anatase-type SnO2 / revPBE0 (remark: doubtful: it includes the strain energy of another functional's geometry) / structural energy difference relative to the Pbcn form 36.54 meV/atom